Computed values

DFT-LDA gives ordered Ga0.5Al0.5As0.25Sb0.75 [#156] (+2% (11-20) biaxial strain, out-of-plane dimension fixed) a DOS within ~0.2 eV of EF of 0.031 states/eV per atom, a total energy per atom referenced to zero strain of 9.200 meV/atom and an average in-plane stress (tensile positive) of 2.640 GPa.
DFT-LDA predicts that NiPtCo4 [#191] (external pressure of 6 GPa) has a DOS within ~0.2 eV of EF of 1.178 states/eV per atom, a spin polarization around the Fermi energy of -76.70 % and a maximum local spin moment of 1.692 μB.